Simulation summary

## Hf4AuC2P [P-6m2]
r2SCAN results
basal-plane ρ_e-ph at 300 K: 30.76 μΩ cm
e-ph resistivity at 300 K (I ∥ c): 232.9 μΩ cm
e-ph coupling constant: 0.438
conduction-electron mean free path at 300 K: 5.425 nm